Simulation summary

| Formula | System | Functional | Result |
|---|---|---|---|
| aqueous [Co(CH₂N₅)(H₂O)₅]⁺ ion | octahedral, quartet, ligand bound by 1 ring N; ligand, in any protonation state: 5-aminotetrazolate | ωB97M-V/SMD//B3LYP-D4 with no outer waters | Wiberg bond order between cobalt and the coordinated ring nitrogen 0.23; WBI_min(Co–OH2) 0.15; maximum Co–OH₂ Wiberg bond index 0.16 |
| aqueous-phase [Co(C₆H₅N₃)(H₂O)₅]2+ | octahedral, quartet, ligand bound by 1 ring N, protonated at ring N; ligand, in any protonation state: benzotriazole | ωB97M-V/SMD//B3LYP-D4 with no outer waters | Wiberg bond order between cobalt and the coordinated ring nitrogen 0.21; WBI_min(Co–OH2) 0.15; maximum Co–OH₂ Wiberg bond index 0.16 |
| aqueous-phase [Co(C₃H₄N₂)(H₂O)₅]2+ | octahedral, quartet, ligand bound by 1 ring N, protonated at ring N; ligand, in any protonation state: imidazole | ωB97M-V/SMD//B3LYP-D4 with no outer waters | Wiberg bond order between cobalt and the coordinated ring nitrogen 0.24; Co–OH2 Wiberg bond index 0.15 |